First-principles data

KV2S3 (Cmcm) was studied in HSE, where its calculated band gap equals 0.66 eV.